Computed values

atomic oxygen on the V(110) surface following a 100 L O₂ exposure at 250 K was studied in the mean of r2SCAN and BEEF-vdW (remark: a bulk oxide is more stable), where its differential adsorption energy ΔE_diff of the last O adatoms equals -2.47 eV and its mean Ead of atomic oxygen equals -4.30 eV.